PtHfSr$_{2}$O$_{6}$ (space group C2/m, no. 12), P = 5 GPa; DFT (PBEsol) (remark: doubtful); mean electron effective mass: 0.48 m_e